Computed values

Compound  System  Theory  Remark  Critical recoil energy [eV]  Threshold recoil energy divided by the unrelaxed removal energy
aminated monoclinic HfO2(001), with 3.8 bridging NH2 and 3.8 bridging OH per nm², then modified (added HF: 5.7 per nm²)  recoil ejection of F from the surface, kick along the outward normal to the F atom, which has 1 F-Hf bond to the surface and lies 2.32 Å below the highest atom, 1.06 nm² cell at 0 K  r2SCAN molecular dynamics  not checked against measurements; the fragment may still share charge with the slab where its flight was stopped  8.40  1.14
hydroxylated α-Al2O3(1-102), with 4.1 terminal OH and 4.1 bridging OH per nm²  recoil ejection of Al(OH) from the surface, kick along the outward normal to the group Al(OH) as a whole, which has 5 Al-O bonds to the surface and whose Al lies 2.26 Å below the highest atom, 1.22 nm² cell at 0 K  r2SCAN molecular dynamics  not checked against measurements; the threshold for a recoil of one of its atoms alone could be quite different  20.7  1.66